rev-vdW-DF2 run on Rh(cyclo[CCHCHCHCH]) adsorbed on Rh(211) finished: shortest bond from adsorbate Rh to surface Rh = 2.56 Å, shortest bond from adsorbate C to surface Rh = 2.09 Å, Rh-C bond length within the adsorbate = 2.08 Å, longest C-C bond length within the adsorbate = 1.49 Å
DFT-PBEsol run on P42/nmc tetragonal ZrO2 containing 3.12% strontium and 3.12% molybdenum on the metal sites, relaxed lattice parameters and positions (zero stress), one Zr30SrMoO64 SQS, no configurational averaging (remark: the same calculation in r2SCAN+rVV10 missed its lab check) finished: mean static permittivity (at fixed strain) = 43.8, lowest principal static permittivity (at fixed strain) = 22.4, middle principal static permittivity (at fixed strain) = 49.9, highest principal static permittivity (at fixed strain) = 59.2
HSE06 + transition-state theory with a kT/h prefactor run on near-interface V_O, a-Al2O3 on bixbyite In2O3(001), 0.0 Å into the bixbyite In2O3 from interface 1, total charge +2, reaction: H in the O vacancy + H on a nearby anion → the vacancy + H2 (remark: one path at one site in one model; not checked against measurements) finished: log10 of the zero-point-corrected forward rate per second (at 125 °C) = -3.4, log10 of the zero-point-corrected forward rate per second (at 400 °C) = 3.5
r2SCAN+rVV10 run on amorphous Nb2O5, one Ar atom, at one cell's bottleneck, in a ring of 7 Nb and 7 O atoms, centred 1.84 Å from the nearest atom of the undisturbed glass, closest contact Ar to O 2.46 Å (remark: a learned potential made the glass; bonds of the glass change) finished: length of the hop over the barrier = 3.4 Å, largest net move of an atom of the glass in the hop over the barrier = 0.6 Å, barrier of that single hop from its shallower side (at coarser settings) = 0.10 eV, barrier of that single hop from its deeper side (at coarser settings) = 2.18 eV